DFT results

Within LAK on r²SCAN geometries, a Ga atom (bonded to 4 O; 3.20 Å from the defect) at an O vacancy holding two H (charge 0; as two H on metals; the missing O was bonded to 2 In, 1 Ga and 1 Zn; nearest metals Zn at 2.0 Å, Ga at 2.4 Å, In at 2.5 Å, In at 2.5 Å and Ga at 3.3 Å) in amorphous InGaZnO4 of low density (4.75 g/cm³) (remark: such values missed their lab check; a learned potential made the glass) is found to have a C_Q(⁷¹Ga) of -18.9 MHz.